Simulation summary

near-interface Se vacancy with one extra F atom in the a-Al<sub>2</sub>O<sub>3</sub>/1L WSe<sub>2</sub> stack, defect depth 1.6 Å from interface 1, host monolayer WSe<sub>2</sub> by TASK (remark: one site in one model; one charge is only metastable; the same calculation in HSE06 missed its lab check) -> transition level above valence band of monolayer WSe2 (-2/-3) 1.99 eV